Simulation summary

[PBE] orthorhombic TiTaSiGe (Pmmm), -1% strain applied along the [100] axis: longest Ge bond length in the first coordination shell = 3.042 Å, strain averaged over the two transverse directions = 0.379 %
[PBE+U] rhombohedral Ca₃GdRh₂₀Sb₆ (R3m): maximum spin magnetic moment on a single atom = 6.890 μB